According to r2SCAN meta-GGA, a free-standing (001) slab, 2.95 nm thick, of tetragonal NbAs (space group I4$_1$md, No. 109) (thickness: 20 atomic layers, faces: nonequivalent, top termination: Nb, top-face adsorbate: F (ordered, 8.3 atoms/nm²), T: 300 K, current: in-plane <100> axis of lower conductance, projection: atomic spheres) has a fraction of the ballistic conductance carried by surface states (more than 75% of their weight within 5 Å of the surface) of 40 %.

At the r2SCAN meta-GGA level, a free-standing (010) slab, 3.16 nm thick, of orthorhombic HfSi$_2$ (space group Cmcm, No. 63) (21 atomic layers thick, Si surface and Hf subsurface layers 2.10 Å apart on each side before relaxation, [001] transport at 300 K, resolved by projection onto atom-centered spheres) shows a fraction of the ballistic conductance carried by surface states (more than 75% of their weight within 5 Å of the surface) of 36 %.

According to r2SCAN meta-GGA, a free-standing (100) slab, 2.93 nm thick, of orthorhombic TiSi (space group Pnma, No. 62) (36 atomic layers thick, Ti surface and Si subsurface layers 0.86 Å apart on each side before relaxation, [010] transport at 300 K, resolved by projection onto atom-centered spheres) has a fraction of the ballistic conductance carried by surface states (more than 75% of their weight within 5 Å of the surface) of 2 %.

According to r2SCAN meta-GGA, a free-standing 3.66 nm thick (001) film of Al3Zr (space group I4/mmm) (D023 structure, 25 atomic layers, both faces Al-terminated and cut 2.14 Å above the next Al/Zr layer, 300 K, current along [010], by projection on atomic spheres) has a fraction of the ballistic conductance carried by surface states (more than 75% of their weight within 5 Å of the surface) of 11 %.